{"compound": "interstitial O near the interface of amorphous Hf0.5Zr0.5O2 on amorphous SiO2", "system": "1.2 Å into the amorphous Hf0.5Zr0.5O2 from interface 1, bonded to 3 Zr at charge +1, bonded to 3 Zr at charge -2", "method": "HISS", "remark": "one site in one model; a metastable level in HSE06; includes a wider rearrangement of the stack; the defect moves or rebonds away from this site; the same calculation in HSE06 missed its lab check", "Fermi level above the amorphous Hf0.5Zr0.5O2 VBM at which charge states -1 and -2 have equal formation energy [eV]": 1.71}